NaZrPO5 in C2/c, +3.6% biaxial strain in the (001) plane, other dimensions held by r2SCAN meta-GGA => onset of the high-absorption region (α ≥ 10/μm) 5.043 eV, optical reflectance for 589 nm light 8.201 %, refractive index at a wavelength of 589 nm 1.803, imaginary part of the refractive index at 589 nm 0.000, refractive index at a wavelength of 193 nm 1.578, imaginary part of the refractive index at 193 nm 0.649
cubic NO2 in Im-3 by r2SCAN+D4 => onset of the high-absorption region (α ≥ 10/μm) 4.211 eV, optical reflectance for 589 nm light 10.63 %, refractive index at a wavelength of 589 nm 1.968, imaginary part of the refractive index at 589 nm 0.000, refractive index at a wavelength of 193 nm 1.736, imaginary part of the refractive index at 193 nm 1.800
Pb2Hg4SSe5 in P3m1 by r2SCAN meta-GGA => onset of the high-absorption region (α ≥ 10/μm) 1.644 eV, optical reflectance for 589 nm light 29.62 %, refractive index at a wavelength of 589 nm 3.157, imaginary part of the refractive index at 589 nm 0.814, refractive index at a wavelength of 193 nm 1.777, imaginary part of the refractive index at 193 nm 1.711
ordered Cs0.5Na0.5O4Br0.5Cl0.5 in R3m, No. 160 by r2SCAN meta-GGA => onset of the high-absorption region (α ≥ 10/μm) 5.419 eV, optical reflectance for 589 nm light 6.542 %, refractive index at a wavelength of 589 nm 1.687, imaginary part of the refractive index at 589 nm 0.000, refractive index at a wavelength of 193 nm 1.723, imaginary part of the refractive index at 193 nm 0.528
HfPtSSe3 in Cm, No. 8 by M06 => onset of the high-absorption region (α ≥ 10/μm) 2.749 eV, optical reflectance for 589 nm light 30.28 %, refractive index at a wavelength of 589 nm 3.447, imaginary part of the refractive index at 589 nm 0.000, refractive index at a wavelength of 193 nm 2.291, imaginary part of the refractive index at 193 nm 1.475
Pb3Cl2Br4 in P-3m1, No. 164, lattice parameters set to Sn3Cl2Br4 values by HSE06 hybrid DFT => onset of the high-absorption region (α ≥ 10/μm) 4.503 eV, optical reflectance for 589 nm light 14.79 %, refractive index at a wavelength of 589 nm 2.249, imaginary part of the refractive index at 589 nm 0.000, refractive index at a wavelength of 193 nm 2.319, imaginary part of the refractive index at 193 nm 2.344
RbLiGeF6 in P312, No. 149 by WC => onset of the high-absorption region (α ≥ 10/μm) 6.979 eV, optical reflectance for 589 nm light 2.971 %, refractive index at a wavelength of 589 nm 1.417, imaginary part of the refractive index at 589 nm 0.000, refractive index at a wavelength of 193 nm 1.604, imaginary part of the refractive index at 193 nm 0.006
SrTaNO2 in Pmc21, +1% uniaxial strain along [010] by r2SCAN meta-GGA => onset of the high-absorption region (α ≥ 10/μm) 3.157 eV, optical reflectance for 589 nm light 21.81 %, refractive index at a wavelength of 589 nm 2.734, imaginary part of the refractive index at 589 nm 0.208, refractive index at a wavelength of 193 nm 1.938, imaginary part of the refractive index at 193 nm 1.340